Within PBEsol, the (010) surface of Ag2Zn2TeO6 (C2/m) (9.2 Å film) is found to have an ionization energy of 5.21 eV.
a rock-salt cerium antimonide(0 0 1) slab (6.3 Å film) was studied in optPBE-vdW (remark: doubtful: it includes the strain energy of another functional's geometry), where its surface energy γ equals 0.65 J m-2.
Within r2SCAN+SOC, BaPtSi3 (I4mm) is found to have a DOS near EF (about ±0.2 eV) of 0.321 states/eV per atom.
Within HLE16, NaLiMnBr2Cl2 (Pm) is found to have a total magnetic moment per atom of 0.71 μB per atom.
Within r2SCAN, a neutral Ru vacancy in Mg2RuH6 (Fm-3m) (72-atom cell, from the pure elements) (remark: doubtful: it includes the strain energy of another functional's geometry) is found to have an E_f of 7.81 eV.
BaRh4Sn6 (I-42m) was studied in optB88-vdW, where its calculated energy band gap equals 0.00 eV.
BaPdAg2In4 (R-3m) was studied in PET-MAD-S 1.6 (machine-learned potential), where its enthalpy of formation equals -0.36 eV atom⁻¹.
Within HSE06, a beryllium diphosphide(0 0 1) slab (P41212) (4.2 Å film) is found to have an ionization energy of 5.90 eV.
Pt2AgAuGa4 (Pm) was studied in SevenNet-l3i5 (machine-learned potential), where its shear sound speed (polycrystalline) equals 1.324 km/s and its Debye temperature from elastic constants equals 171.2 K.
Within LDA, CaY2Ag6 (P6/mmm) is found to have a calculated energy band gap of 0.00 eV.
Within r2SCAN, a neutral Co-on-Ru antisite in RuIrCo (I4mm) (27-atom cell) (remark: doubtful) is found to have a total spin moment ms of the cell of 21.81 Bohr magnetons.
a Ca2HfPbO6(0 1 0) slab (P21/c) (8.7 Å film) was studied in HISS, where its calculated energy band gap equals 3.82 eV.
CoPtSi2 (P21) was studied in PBEsol, where its V/N equals 12.4 Å³/atom.
Within PBEsol+DMFT, a CoPt2Pd(1 1 0) slab (P4/mmm) (7.6 Å film) is found to have a largest long-lived d-shell local moment in the paramagnetic state of 1.832 Bohr magnetons and a max. d-shell μ_inst of 2.011 Bohr magnetons.
Within r2SCAN, MgLa2IrO6 (P21/c) is found to have a V/N of 12.4 Å³/atom.
Within PBEsol, La3Zn2 (I4/mmm) is found to have a DOS near EF (about ±0.2 eV) of 1.030 states/eV per atom.
Within r2SCAN, a neutral Ir vacancy (site 2 of 2) in Mg3Ir2ZnSi2 (P3m1) (32-atom cell) is found to have an average outward displacement of the defect's nearest neighbors of 0.072 Å and a maximum host-atom displacement Δr_max of 0.092 Å.
Within LDA, the point defect Sb_Te (site 4 of 6) in Ge3Bi2Te6 (Cm) (1 in 18) is found to have a DOS near EF (about ±0.4 eV) of 0.182 states/eV per atom.
NaLiBe2P2 (P-3m1) was studied in PBEsol, where its harmonic mean of the directional hole effective masses equals 0.448 m_0, its Voigt–Reuss–Hill shear modulus equals 42.81 GPa, its Young's modulus E in the Hill approximation equals 102.0 GPa, its single-crystal elastic constant C11 equals 198.2 GPa and its single-crystal elastic constant C12 equals 45.44 GPa.
The point defect In_Ge (next to 1 Al and 3 Ge) in AlGeP (P3m1) (1 in 8) was studied in PET-OMAD-S (machine-learned potential), where its ΔE_sub equals 1.21 eV.
Within LDA, an atomically thin sheet of Mo5S3Se7 (Cm) (1 layer) (remark: doubtful) is found to have a conduction band minimum below the vacuum level of 4.09 eV.
Within r2SCAN, an atomically thin sheet of BiSb2GaSe6 (remark: doubtful) is found to have a conduction band minimum below the vacuum level of 4.70 eV.
A (111)-cut slab of Mg8SiSn3 (about 12 Å thick, with Cd for the outermost Mg) was studied in HISS+SOC, where its conduction band minimum below the vacuum level equals 3.60 eV.
W substituting for V in ZrVAg (P4/nmm) (1 in 8) was studied in r2SCAN, where its lattice constant a equals 3.098 Å, its cell parameter along the c axis equals 11.22 Å, its average distance from the impurity site to the 4 nearest atoms equals 2.576 Å and its relative change in volume per atom equals 0.648 %.